First-principles data

With HSEsol, we obtain for a (110)-oriented surface of ZrY2As3 (I4/mmm, no. 139) (8.4 Å film) a calculated energy gap of 0.00 eV.
With HSE06, we obtain for NiBiO4 (I41md) (remark: doubtful) a calculated energy gap of 0.96 eV.
Calculations on GaIn3PAs3 (Cm, no. 8) with HSE06 yield a calculated energy gap of 0.54 eV.
With HSE06, we obtain for a (110)-oriented surface of AlInPd2 (P4/mmm, no. 123) (8.6 Å film) a calculated energy gap of 0.00 eV.
Calculations on Zn2NiSc3 (P2/m, no. 10) with PBEsol+DMFT yield a calculated energy gap of 0.00 eV.
With HSE06, we obtain for a (101)-oriented surface of Y4Mg5Ca (P4/mmm, no. 123) (11.1 Å film) a calculated energy gap of 0.00 eV.
Calculations on a (100)-oriented surface of IrNb2Si2 (P4/mbm, no. 127) (12.2 Å film) with HSE06 (remark: doubtful) yield a calculated energy gap of 0.20 eV.
With HSE06, we obtain for Al5GaCo6 (Cmmm, no. 65) a calculated energy gap of 0.00 eV.